Calculated properties

HSE06 run on Mn2VO3(PO4) (space group Cm, monoclinic) finished: computed minimum vertical gap between the valence and conduction bands = 2.59 eV
HSE06 run on K3Nd3P4S16 (space group C2/c, monoclinic) (remark: 4f levels left out) finished: computed minimum vertical gap between the valence and conduction bands = 3.45 eV
r²SCAN run on YTiPd6 (space group P4/mmm, tetragonal) finished: worst-axis ρ_0λ = 24.5 ×10⁻¹⁶ Ω m²
r2SCAN+rVV10 run on K3PoF (space group Pm-3m, cubic) finished: electron band mass = 0.25 m₀
r2SCAN+U run on Ra2Cu2AmNbO8 (space group P4/mmm, tetragonal) finished: Cu spin moment magnitude (with SOC) = 0.48 μB, Am spin moment magnitude (with SOC) = 5.17 μB
r²SCAN run on Hf4Zr5 (space group I4/mmm, tetragonal) finished: reflectivity at 450 nm = 48 %, reflectivity at 550 nm = 52 %, reflectivity at 633 nm = 57 %, reflectivity at 650 nm = 59 %
r²SCAN run on Hf4GeSb7 (space group Pm, monoclinic) (remark: metallic, and in good metals electrons carry most of the heat) finished: ratio of bulk to shear moduli (K/G) = 1.63, longitudinal wave velocity = 4.21 km s⁻¹, transverse sound velocity = 2.45 km s⁻¹, average sound velocity = 2.71 km s⁻¹, Debye temperature T_D = 284 K, κ_min = 0.62 W/m-K
r²SCAN run on La2Pd4GaSn (space group P-3m1, trigonal) finished: plasma frequency ω_p = 4.61 eV, rms Fermi velocity ⟨v_F²⟩^(1/2) = 5.58 ×10⁵ m/s, resistivity–mean free path product (ρλ) = 14.1 ×10⁻¹⁶ Ω m², lowest plasma frequency ω_p = 2.67 eV, highest plasma frequency ω_p in any direction = 5.32 eV, ρ_0λ along the best axis = 11.0 ×10⁻¹⁶ Ω m²
r²SCAN run on Mo2AlC (space group R3m) finished: mean Bader atomic volume of molybdenum = 15.7 Å^3, mean Bader atomic volume of aluminum = 12.7 Å^3, mean Bader atomic volume of carbon = 8.9 Å^3
r²SCAN run on MgTaIrZn (space group F-43m, cubic) finished: cell volume per atom = 15.5 A^3/atom
r²SCAN run on NiRhSn (space group P4/nmm, tetragonal) finished: unscreened Drude plasma energy = 4.29 eV, lowest of the three principal unscreened plasma energies = 4.19 eV, lowest bulk plasmon energy = 15.85 eV, localised surface plasmon Q factor (−ε_1/ε_2) for 633 nm light = 0.03, solar-weighted absorptance of an optically thick sample = 44 %, visible transmittance T_vis at a film thickness of 10 nm = 25 %
r²SCAN run on SrCu2Zn (space group R3m, rhombohedral) finished: cell volume per atom = 20.7 A^3/atom
r²SCAN run on RhTi3Te6 (space group R-3, rhombohedral) finished: number of electrons in occupied 5p states per Te atom = 4.3, DOS-weighted average of E − E_F over occupied Te 5p states = -3.46 eV
r²SCAN run on ZrPtIn (space group P-62m, hexagonal) finished: elastic shear modulus = 65.8 GPa, Young's modulus = 173 GPa, Poisson's ratio = 0.31, ρ = 11.3 g/cm³, B = 152 GPa, universal anisotropy index A^U = 0.30
r²SCAN run on Ni4Cu5 (space group I4/mmm, tetragonal) finished: mean Bader atomic volume of nickel = 11.0 Å^3, mean Bader atomic volume of copper = 11.0 Å^3
r²SCAN run on YScO3 (space group Ibca, orthorhombic) finished: electron band mass = 0.95 m₀